Calculated properties

Task: estimate the DFT (PBE) result for a 2D slab of Si2GeP3.
Answer: mixing enthalpy ΔH_mix with respect to GeP and SiP in the same 2D structure 8.318 meV/atom